Calculated properties

Formula	Space group	Case	Method	Remark	Ratio of the island's greatest width to its least	Share of the island's perimeter (taken by the close-packed steps (A and B in turn)) [%]	Share of the island's perimeter (taken by the open step along [1-100]) [%]
ruthenium	P63/mmc	large island of monatomic height on the (0001) surface, unreconstructed, Wulff shape at 0 K from the close-packed steps (A and B in turn) and the open step along [1-100]	RPBE on rescaled PBEsol geometries	the same calculation in r2SCAN+rVV10 missed its lab check; not converged with the slab's thickness or the k-mesh	1.14	96	4